PbSe2 in Pnnm, neutral Pb interstitial, 24-atom cell
functional: r2SCAN0
calculated maximum bandgap in the neighbourhood of the Fermi energy: 1.838 eV
calculated electronic gap between occupied and empty levels: 1.838 eV

(1 0 0)-oriented tetragonal BaGa3Al surface in I4mm, 13.6 Å film
functional: rev-vdW-DF2
remark: doubtful
electronic DOS in a window of about ±0.2 eV centered on the Fermi energy: 0.463 states/eV per atom

InGa3AsSb3 in R3m, neutral Ga-on-In antisite, 32-atom cell, from the pure elements
functional: r2SCAN
E_f: -0.17 eV

Ti4Sn2CP in P-3m1
functional: PBEsol
electronic DOS in a window of about ±0.4 eV centered on the Fermi energy: 0.590 states/eV per atom